Calculated properties

| formula | symmetry | system | theory | remark | result |
|---|---|---|---|---|---|
| La4Zr3O12 | R-3 | N substituting for O (4-fold site), 1 in 24 | HSE06 | - | calculated widest gap near the Fermi level 2.170 eV; calculated gap between filled and empty levels 2.099 eV; net spin moment of the cell 1 μB; largest spin moment on one atom 0.714 μB |
| ScTi2Al4 | I4/mmm | Hf substituting for Ti, 1 in 8 | r2SCAN | - | lattice constant a 6.754 Å; lattice constant c 5.425 Å; mean distance from the doped site to its 10 nearest neighbours 2.820 Å; change in volume per atom 1.379 % |
| Ti3VGeSi7 | P2 | neutral Ti vacancy (next to 2 Ge, 8 Si and 4 Ti), 36-atom cell | HSE06 | - | density of states within about 0.4 eV of the Fermi level 0.318 states/eV per atom |
| ZrIr6Al5 | Cmmm | (010) surface, 18.8 Å film | r2SCAN | - | mean distance to the nearest neighbour 2.599 Å; distance between the film's outermost nuclei 17.09 Å; shortest distance between two atoms 2.556 Å |
| Mn2LiNa3Br4Cl4 | No. 6 | - | r2SCAN | - | net magnetic moment 0.71 μB/atom |
| GaIn4AsSb4(11-20) surface | No. 160 | 9.0 Å thick layer | HSE06 | doubtful: it includes the strain energy of another functional's geometry | surface energy 0.41 J/m2 |
| PdNb2Si2(100) surface | No. 127 | 9.6 Å thick layer | HSE06 | - | calculated band gap 0.00 eV |
| ZnCd3S4 | No. 156 | neutral missing cadmium atom (site 1 of 6), 48 atoms per supercell | r2SCAN | doubtful: the moment doesn't fit the electron count, so bands are partly filled on this k-mesh | calculated widest gap near the Fermi level 1.473 eV; calculated gap between filled and empty levels 0.000 eV |
| Sc4S3 | No. 65 | neutral missing scandium atom (4-fold site), Sc-rich limit, 28-atom supercell | optB88-vdW | doubtful: it includes the strain energy of another functional's geometry | formation energy 1.83 eV |
| Co2MnTa(110) surface | No. 225 | 4.2 Å thick layer | HSE06 | - | density of states within about 0.2 eV of the Fermi level 0.230 states/eV per atom; spin polarisation near the Fermi level 59.89 %; largest spin moment on one atom 4.173 μB |
| Ga4BAs4Sb(11-20) surface | No. 160 | 7.9 Å thick layer | rev-vdW-DF2 | doubtful: it includes the strain energy of another functional's geometry | surface energy 0.45 J/m2 |
| Sr3RuO6 | R-3 | - | AM05 | - | density of states within about 0.4 eV of the Fermi level 0.424 states/eV per atom; spin polarisation near the Fermi level 72.41 %; largest spin moment on one atom 1.258 μB |
| laitakarite (Bi4Se3) | - | chromium-for-bismuth substitution (6-fold site), sublattice concentration 1/16 | PBEsol+DMFT | - | largest lasting moment of a d shell in the paramagnet 4.509 μB; largest instantaneous moment of a d shell 4.567 μB |
| AlMo5Nb6(001) surface | No. 71 | 20.3 Å thick layer | HSE06 | - | density of states within about 0.2 eV of the Fermi level 0.553 states/eV per atom |
| Hf2MoSi2 | P4/mbm | - | LDA | - | formation energy -0.83 eV/atom |
| RhCoBaGe2(100) surface | No. 119 | 8.1 Å thick layer | r2SCAN | - | density of states within about 0.2 eV of the Fermi level 0.590 states/eV per atom |
| Pd2TeSe3 | No. 7 | neutral missing palladium atom (next to 4 Se and 2 Te), 24 atoms per supercell | PBEsol | - | mean outward shift of the defect site's first shell of neighbours -0.027 Å; largest shift of a host atom 0.117 Å |
| Li2IrMg | No. 69 | - | r2SCAN | - | lattice constant a 5.399 Å; lattice constant b 5.401 Å; lattice constant c 7.944 Å; density 6.606 g/cm³; mean distance to the nearest neighbour 2.700 Å; mean distance from Li to its 12 nearest neighbours 2.737 Å |
| InKTe2(100) surface | No. 140 | 17.1 Å thick layer | PBEsol | - | ionization energy 5.36 eV |
| Co2CuAs2O8(001) surface | No. 2 | 6.2 Å thick layer | HISS | - | electron affinity 4.96 eV |
| BaPt | P63/mmc | (11-20) surface, 7.5 Å film | SCAN+rVV10 | - | work function 2.63 eV |
| PbGe5Se6 | No. 189 | - | optPBE-vdW | doubtful: it includes the strain energy of another functional's geometry | formation energy -0.14 eV/atom |
| Hf2Te3SCl4 | No. 8 | - | r²SCAN+D3(BJ) | - | hole mass (harmonic mean over directions) 0.816 m_e; median energy of the optical transitions 3.990 eV; energy of mixing from HfS2Cl2 and HfTe2Cl2 in the C2/m structure -13.14 meV/atom |
| Sn3Ag2GeTe6 | No. 2 | neutral antisite germanium on the tellurium sublattice (next to 2 Ag, 1 Ge and 3 Sn), 36 atoms per supercell | SOGGA | - | density of states within about 0.4 eV of the Fermi level 0.384 states/eV per atom |
| NbTaC2(001) surface | No. 141 | 6.7 Å thick layer | r2SCAN | - | work function 3.48 eV |
| Sc2CF2 | - | neutral missing fluorine atom in a sheet, 35 atoms per supercell | GAM | doubtful | work function 3.65 eV |
| NiVBaAs2 | No. 119 | - | PBEsol | - | bulk modulus 73 GPa |
| Ta4Ru3RhGa2Al2 | Imm2 | - | r2SCAN | - | volume 15.1 Å³/atom |
| Ta5TiC3 | No. 146 | molybdenum-for-tantalum substitution (site 2 of 3), sublattice concentration 1/20 | HSE06 | - | density of states within about 0.4 eV of the Fermi level 0.245 states/eV per atom |
| Y6CaSe8 | No. 225 | neutral missing calcium atom, 60-atom host supercell, chemical potentials taken from the elemental phases | PBEsol | doubtful | formation energy 2.33 eV |
| MoSi2-type PdTi2 | No. 139 | rhenium-for-titanium substitution, sublattice concentration 1/18 | LDA | doubtful: it includes the strain energy of another functional's geometry | substitution energy 1.02 eV |
| Zn4HgS4Se(010) surface | No. 44 | 7.8 Å thick layer | HSE06 | - | ionization energy 6.23 eV |